[GFN1-xTB (tight binding)] InAl3P4 [P-4m2], pressurized to 2 GPa: atomic volume = 22 Å³/atom
[r2SCAN meta-GGA] TaRh2 [Cmcm], ε_biax = -2.4% in the (010) plane: density of states within about 0.2 eV of the Fermi energy = 0.639 states/eV per atom, ΔE vs. the undeformed cell = 21.57 meV/atom, mean in-plane stress (negative in compression) = -9.860 GPa